DFT results

At the r2SCAN meta-GGA level, Y₂MgIr₃Ge₄ (P-4m2, tetragonal) shows a mean Bader basin volume (Y) of 15.6 Å³, a mean Bader basin volume (Mg) of 5.6 Å³, a mean Bader basin volume (Ir) of 24.8 Å³ and a mean Bader basin volume (Ge) of 18.0 Å³.

According to r2SCAN meta-GGA, Ca₃Pt₂Zn₉ (Immm, orthorhombic) has a mean Bader basin volume (Ca) of 13.5 Å³, a mean Bader basin volume (Pt) of 24.9 Å³ and a mean Bader basin volume (Zn) of 17.8 Å³.

According to r2SCAN meta-GGA, MgGeWO6 (P-31c) has a mean Bader basin volume (Mg) of 5.1 Å³, a mean Bader basin volume (Ge) of 5.9 Å³, a mean Bader basin volume (W) of 8.5 Å³ and a mean Bader basin volume (O) of 12.9 Å³.

According to r2SCAN+U, MnVO₄ (C2/m, monoclinic) has a mean Bader basin volume (Mn) of 8.1 Å³, a mean Bader basin volume (V) of 6.8 Å³ and a mean Bader basin volume (O) of 13.9 Å³.